Simulation summary

According to a mean-field microkinetic model on r²SCAN+rVV10//rev-vdW-DF2 (worse than guessing on published processes), the thermal Co(iPr-amd)2/(CH3)3CNH2 ALD process for Co on Co(0001) (doses: 10 Pa for 2 s then 100 Pa for 10 s, with 5 s purges, iPr-amd: N,N'-diisopropylacetamidinate) (remark: this model missed its lab check; the precursor already loosens a ligand as it lands; the model has no sink for the precursor's carbon, so any that stays limits growth; the precursor may be bound too weakly, as this method favours another spin; saturation is unsure, as dense layers rebuild the surface; no growth of Co, with solid C favoured; that may be false, as this functional puts deposition too far uphill) has a net Co growth per cycle (100 °C) of 0.00 atoms/nm², a net Co growth per cycle (200 °C) of 0.00 atoms/nm², a net Co growth per cycle (300 °C) of 0.00 atoms/nm² and a net Co growth per cycle (400 °C) of 0.00 atoms/nm².

At the level of a mean-field microkinetic model on RPBE//rev-vdW-DF2 (worse than guessing on published processes), thermal ALD of CoSi2 on Co/Si-terminated CoSi2(110) from Co(EtCp)2, then Si2Cl6, then H2 (doses: 10 Pa for 2 s then 100 Pa for 10 s then 100 Pa for 10 s, with 5 s purges) (remark: this model missed its lab check; growth from the precursor alone may be false; the model has no sink for the precursor's carbon, so any that stays limits growth; no growth of CoSi2; that may be false, as this functional puts deposition too far uphill) shows a net Co growth per cycle (400 °C) of 0.00 atoms/nm² and a net Si growth per cycle (400 °C) of 0.00 atoms/nm².